formula  space group  functional  result
Hf<sub>2</sub>KN<sub>3</sub>  I4/mmm  the RPA on formation and cohesion (on r²SCAN's orbitals)  RPA energy of formation ΔE<sub>f</sub> -1.45 eV atom⁻¹
TcAl6  Cmcm  the RPA on formation and cohesion (on r²SCAN's orbitals)  RPA energy of formation ΔE<sub>f</sub> -0.29 eV atom⁻¹; E<sub>coh</sub> (RPA) 4.04 eV atom⁻¹